MACE-MPA-0 (machine-learned potential) gives a neutral Se vacancy (site 2 of 3) in Cd5S2Se3 in Cm (30-atom cell, from the pure elements) a defect formation energy of 2.60 eV.
HSE06 predicts that neutral antisite In on the Al sublattice (site 1 of 3) in ordered In0.2Ga0.2Al0.6N in No. 44 (50-atom cell, from the pure elements) has a defect formation energy of 3.39 eV.